DFT results

We ran MS0 on Sn2CaO3 [Pnma] (remark: doubtful: it includes the strain energy of another functional's geometry) and found that its ΔHf is -1.9 eV/atom.

When a neutral Nb vacancy in HfNbO4 [P-421m] (24-atom cell) is calculated with r²SCAN+D3(BJ) (remark: doubtful: a missing or small moment may come from starting with too little spin, or none), the mean density of states in a window of roughly ±0.4 eV centred on EF is 0.382 states/eV per atom.

We ran MACE-MPA-0 (machine-learned potential) on LaZnGa3 [I-4m2] and found that its V/N is 20 Å³/atom.

We ran r²SCAN+D3(BJ)-ATM on a 2D sheet of Pt3Ta2S2Se8 [C2/m] (1 monolayer) (remark: doubtful: it includes the strain energy of another functional's geometry) and found that its ΔHf is -0.6 eV/atom.